Calculations on holes in Ga2Ca3N4 (C2/c, no. 15) with r²SCAN+SOC yield a Seebeck coefficient (1e+18 cm⁻³ doping, 300 K) of 483 uV/K, a Seebeck coefficient (1e+19 cm⁻³ doping, 300 K) of 288 uV/K, a Seebeck coefficient (1e+20 cm⁻³ doping, 300 K) of 123 uV/K and a Seebeck coefficient (1e+21 cm⁻³ doping, 300 K) of 54 uV/K.